Simulation summary

At the r2SCAN level, RuFe$_2$Al$_3$ [P4/mmm] shows an a-axis lattice constant of 3.049 Å and a unit cell dimension c of 8.275 Å.

At the r2SCAN level, the point defect $\mathrm{Sr_{Rb}}$ in RbAuC$_2$ [P4/mmm] (site fraction 1/8) shows an a-axis lattice constant of 4.401 Å, a unit cell dimension c of 5.180 Å, an average distance from the dopant site to its 8 nearest neighbors of 2.911 Å and an atomic volume change ΔΩ/Ω$_0$ of -4.272 %.

According to r2SCAN, the point defect $\mathrm{Ge_{Si}}$ in Sc$_4$Ga$_3$Si [Pmm2] (site fraction 1/4) has an a-axis lattice constant of 3.815 Å, a lattice constant b of 4.045 Å, a unit cell dimension c of 10.12 Å, an average distance from the dopant site to its 9 nearest neighbors of 2.812 Å and an atomic volume change ΔΩ/Ω$_0$ of 0.286 %.

According to HSE06, the point defect $\mathrm{S_{N}}$ (5-fold site) in Ca$_7$Mg$_2$N$_6$ [C2/m] (site fraction 1/12) has an a-axis lattice constant of 6.276 Å, a lattice constant b of 12.69 Å, a unit cell dimension c of 6.396 Å, an average distance from the dopant site to its 5 nearest neighbors of 2.721 Å and an atomic volume change ΔΩ/Ω$_0$ of 4.040 %.

According to r2SCAN+D3(BJ), BaBi$_2$O$_4$ [C2/m] has an a-axis lattice constant of 19.65 Å, a lattice constant b of 4.428 Å, a unit cell dimension c of 6.152 Å, a crystal density of 7.688 g/cm³, an average nearest-neighbor distance ⟨d$_{NN}$⟩ of 2.147 Å and a lattice parameter β (conventional cell) of 92.05 °.

At the r2SCAN+rVV10 level, the point defect $\mathrm{S_{C}}$ in rhombohedral graphite (C) [R$\bar{3}$m] (site fraction 1/64) shows an a-axis lattice constant of 2.463 Å and an average distance from the dopant site to its 3 nearest neighbors of 1.718 Å.

According to PBEsol, CrIr2 [P-62m] has an a-axis lattice constant of 7.137 Å, a unit cell dimension c of 2.685 Å, a crystal density of 18.36 g/cm³, an average nearest-neighbor distance ⟨d$_{NN}$⟩ of 2.538 Å and a shortest interatomic distance of 2.513 Å.

According to HSE06, CaCu$_2$GeS$_4$ [I$\bar{4}$2m] has an a-axis lattice constant of 5.907 Å, a unit cell dimension c of 9.543 Å, a crystal density of 3.671 g/cm³, an average nearest-neighbor distance ⟨d$_{NN}$⟩ of 2.320 Å and a shortest interatomic distance of 2.219 Å.

At the r2SCAN level, the point defect $\mathrm{Sn_{Mg}}$ in MgZrCo$_4$ [F$\bar{4}$3m] (site fraction 1/4) shows an a-axis lattice constant of 6.885 Å, an average distance from the dopant site to its 16 nearest neighbors of 2.913 Å and an atomic volume change ΔΩ/Ω$_0$ of 0.638 %.

At the r2SCAN level, Ag2CuAsS4 [I-4] shows an a-axis lattice constant of 5.699 Å and a unit cell dimension c of 10.33 Å.

According to r2SCAN, Sn substituting for Ge (9-fold site) in Y5Ge6 [Cmmm] (1 in 18) has an a-axis lattice constant of 3.991 Å, a lattice constant b of 29.13 Å, a unit cell dimension c of 4.282 Å, an average distance from the dopant site to its 9 nearest neighbors of 3.030 Å and an atomic volume change ΔΩ/Ω$_0$ of 1.343 %.

According to r2SCAN, CaSc$_2$Zn$_9$ [C2/m] has an a-axis lattice constant of 9.130 Å, a lattice constant b of 5.271 Å, a unit cell dimension c of 8.893 Å, a crystal density of 5.939 g/cm³, an average nearest-neighbor distance ⟨d$_{NN}$⟩ of 2.681 Å and a lattice parameter β (conventional cell) of 110.1 °.